First-principles data

[r2SCAN+rVV10] amorphous Al2O3 with 7.2 OH per nm², inhibitor layer of phenol (bound by phenol + OH* → C6H5O* + H2O), 1.11 nm² cell (remark: this method missed its lab check on layers' densities and losses; one patch of a glass that a learned potential made; the slab has a lower form): reaction energy per added molecule (from 0 to 0.9 per nm²) = -0.56 eV, reaction energy per added molecule (from 0.9 to 1.8 per nm²) = -0.45 eV, reaction energy per added molecule (from 1.8 to 2.7 per nm²) = -0.29 eV, reaction energy per added molecule (from 2.7 to 3.6 per nm²) = -0.28 eV, reaction energy per added molecule (from 3.6 to 4.5 per nm²) = 0.41 eV
[optB88-vdW//r2SCAN+rVV10] methylated amorphous SiO2 (a model of SiOCH), with 2.8 Si-CH3 and 1.4 OH per nm², carrying the product of O-H* + Ru(dmbd)(CO)3 → O-Ru(CO)3(dmbd·H)*, reaction Ru(CO)3(dmbd·H)* + H2 → Ru(CO)2(dmbd·H)(H2)* + CO, A = 1.45 nm² per cell (remark: not checked against measurements; one patch of a glass that a learned potential made; the ligand could probably leave far faster unaided; the saddle may be that of another motion; the slab may have a lower form): activation barrier (from the adsorbed state) = 1.30 eV, transition-state energy (relative to the separated reactants) = 1.20 eV
[DD-PBE0 on HSE06 geometries] wurtzite GaN (P63mc), Fe on Ga's site next to a vacancy of Ga, charge -2, spin 3, about C1 symmetry, nucleus: Fe with 4 N at 1.84 to 2.00 Å, part of the defect and with the most spin: net spin on the atom (in its Voronoi cell) = 4.006 electrons
[PBEsol on rescaled r2SCAN geometries] CoSi (P213), free-standing 1.75 nm thick (100) film, 32 atomic layers, both faces Co/Si-terminated and cut 0.87 Å above the next Co/Si layer (remark: this method missed its lab check on elements' work functions): work function = 4.61 eV
[HSE06-D3(BJ)//r2SCAN+rVV10] OH-terminated β-Ga₂O₃(010) with 5.8 terminal OH/nm² plus 5.8 bridging OH/nm², reaction O-H* + Sn(tBu)(NMe2)3 → O-Sn(tBu)(NMe2)2* + HNMe2 (first ligand exchange), A = 1.37 nm² per surface cell (remark: not checked against measurements): adsorption energy before reaction (negative if bound) = -1.40 eV, reaction energy (from the separated reactants to the separated products, at the best site found) = -1.47 eV
[RPBE//rev-vdW-DF2] CHNH* → CNH* + H* on the Al-terminated Al₃Ti(110) surface: activation barrier from the adsorbed reactant = 0.99 eV
[scalar-relativistic r2SCAN] neutral N atom interacting with a neutral Ta atom in vacuum, lowest-lying state found, central collision (b = 0), energy in the centre-of-mass frame (remark: not checked against measurements): distance of closest approach (at 300 eV) = 0.657 Å, distance of closest approach (at 1000 eV) = 0.4572 Å, distance of closest approach (at 3000 eV) = 0.308 Å
[r2SCAN+rVV10] OH-terminated amorphous Ta₂O₅ (4.7 OH nm⁻²), reaction O-H* + Hf(NO3)4 → O-Hf(NO3)3* + HNO3, A = 1.27 nm² per cell (remark: this method missed its lab check on barriers; one patch of a glass that a learned potential made; the saddle may be that of another motion; the slab has a lower form): activation barrier (from the adsorbed state) = 1.37 eV, transition-state energy (relative to the separated reactants) = -1.12 eV